| formula | space group | system | functional | remark | result |
|---|---|---|---|---|---|
| monoclinic ZrO2 | P21/c | As on Zr's site, charge -1, no free-carrier scattering, 1e20 defects/cm³ | r²SCAN + T-matrix and Boltzmann transport | this method missed its lab check on dopants that give free carriers; the host's anharmonic force constants fit less well than usual | mean phonon-defect scattering rate from the mass change alone (1.5 THz) 0.016 ns⁻¹; mean phonon-defect scattering rate from the mass change alone (2 THz) 0.054 ns⁻¹; mean phonon-defect scattering rate from the mass change alone (3 THz) 0.38 ns⁻¹; mean phonon-defect scattering rate from the mass change alone (4 THz) 1.4 ns⁻¹; mean phonon-defect scattering rate from the mass change alone (6 THz) 4.4 ns⁻¹; mean phonon-defect scattering rate from the mass change alone (8 THz) 4.7 ns⁻¹ |
| Ga1 P1 | - | nitrogen atom occupying a phosphorus lattice site, charge q = 0, n_def = 1×10²⁰ cm⁻³ | PBEsol (partly with r²SCAN force constants) + T-matrix and Boltzmann transport | the same calculation in r2SCAN missed its lab check | mean phonon-defect scattering rate from the mass change alone (0.5 THz) 0.00064 ns⁻¹; mean phonon-defect scattering rate from the mass change alone (1 THz) 0.011 ns⁻¹; mean phonon-defect scattering rate from the mass change alone (1.5 THz) 0.064 ns⁻¹; mean phonon-defect scattering rate from the mass change alone (2 THz) 0.28 ns⁻¹; mean phonon-defect scattering rate from the mass change alone (3 THz) 2.7 ns⁻¹ |
| zinc-blende GeSi | F-43m | Zn on Ge's site, ordered model, charge -2, no free-carrier scattering, 1e20 defects/cm³ | PBEsol (partly with r²SCAN force constants) + T-matrix and Boltzmann transport | the same calculation in r2SCAN missed its lab check on dopants that give free carriers; the real, disordered material conducts heat much less well | mean phonon-defect scattering rate from the mass change alone (0.5 THz) 0.00012 ns⁻¹; mean phonon-defect scattering rate from the mass change alone (1 THz) 0.0021 ns⁻¹; mean phonon-defect scattering rate from the mass change alone (1.5 THz) 0.013 ns⁻¹; mean phonon-defect scattering rate from the mass change alone (2 THz) 0.071 ns⁻¹; mean phonon-defect scattering rate from the mass change alone (3 THz) 1.0 ns⁻¹; mean phonon-defect scattering rate from the mass change alone (4 THz) 1.2 ns⁻¹ |
| Si | - | substitutional sulfur, charge state +1, 1 unpaired electron, free-carrier scattering neglected, defect concentration 1 × 10²⁰ cm⁻³ | r²SCAN + T-matrix and Boltzmann transport | this method missed its lab check on dopants that give free carriers; leaves out scattering by the defect's spin or reorientation | mean phonon-defect scattering rate from the mass change alone (1 THz) 0.00053 ns⁻¹; mean phonon-defect scattering rate from the mass change alone (1.5 THz) 0.0029 ns⁻¹; mean phonon-defect scattering rate from the mass change alone (2 THz) 0.010 ns⁻¹; mean phonon-defect scattering rate from the mass change alone (3 THz) 0.088 ns⁻¹; mean phonon-defect scattering rate from the mass change alone (4 THz) 0.63 ns⁻¹; mean phonon-defect scattering rate from the mass change alone (6 THz) 1.0 ns⁻¹ |